Simulation summary

[GFN1-xTB (tight binding)] trigonal Ga2AlP3 (P3m1, no. 156), (0001) plane strained biaxially by +2%: lowest optical phonon at the zone centre (negative if imaginary) = 66.73 cm⁻¹
[DFT-PBE] orthorhombic TbNiSi (Pnma, no. 62): volume = 17.2 Å³/atom
[SevenNet-l3i5 (machine-learned potential)] VCo3Si4 (R3) (remark: without LO-TO splitting): top optical phonon = 424 cm-1
[DFT-PBEsol] orthorhombic Zr3N2O3 (Cmc21, no. 36): computed smallest direct gap = 2.833 eV
[DFT-PBEsol] hexagonal BP (P63/mmc, no. 194): density of states within about 0.2 eV of the Fermi level = 0.262 states/eV per atom, mean Fermi velocity = 10.46 10⁵ m/s, energy relative to the wurtzite structure = 1104 meV/atom
[DFT-PBE] tetragonal Hf3SnS8 (P-4m2, no. 115): volume = 21.1 Å³/atom
[DFT-PBEsol] orthorhombic CrCoBr4 (Cmmm, no. 65), pressure: 6 GPa (remark: doubtful): density of states within about 0.2 eV of the Fermi level = 0.646 states/eV per atom
[GFN1-xTB (tight binding)] MoS2, atomically thin sheet, isotropic in-plane strain of -0.8% (remark: without LO-TO splitting): top optical phonon = 414 cm-1
[PET-OMat-S (machine-learned potential)] monoclinic TaW4 (C2/m, no. 12), (001) plane strained biaxially by +2.4%: energy relative to the unstrained cell = 24.27 meV/atom, mean in-plane stress, positive in tension = 9.885 GPa
[PBE+D3(BJ)] Mg4H2O5 (P-3m1), +0.5% uniaxial strain along [1-100]: energy relative to the unstrained cell = 0.152 meV/atom, uniaxial stress, positive in tension = 1.176 GPa
[PET-MAD-S 1.6 (machine-learned potential)] rock-salt YSe (Fm-3m): energy of formation = -2.03 eV/atom
[PBE+D3(BJ)] tetragonal CuSn2ZnO4 (P4/nmm, no. 129), same cell size and shape as CdSn2ZnO4: mean distance to the nearest neighbour = 2.079 Å, mean distance from the Cu site to its 4 nearest neighbours = 2.001 Å
[DFT (LDA)] orthorhombic BaSrO2 (Imma, no. 74), C2/m ordering: volume = 18.5 Å³/atom
[DFT-PBE] monoclinic GeSiCSn (Cm, no. 8): volume = 18.8 Å³/atom
[SCAN] rhombohedral InGaAl2S6 (R3, no. 146) (remark: doubtful): mean electron mass = 0.20 m_e
[DFT (LDA)] orthorhombic ScTaO4 (Cmmm, no. 65): computed smallest direct gap = 2.506 eV